Computed values

DFT (PBEsol) predicts that In2GaSb2As (space group #44) has a mass density of 5.638 g/cm3, an average distance from each atom to its closest neighbor of 2.612 angstrom, an a of 4.401 angstrom, a unit cell dimension b of 13.27 angstrom, a length of lattice vector c of 6.230 angstrom and an avg. NN distance at the Sb site (4 neighbors) of 2.762 angstrom.
r2SCAN meta-GGA gives ordered PdGe0.25Si0.75 (space group #4) a mass density of 7.994 g/cm3, an average distance from each atom to its closest neighbor of 2.448 angstrom, an a of 5.671 angstrom, a unit cell dimension b of 6.244 angstrom, a length of lattice vector c of 6.836 angstrom and an interaxial angle β in the conventional cell of 90.01 °.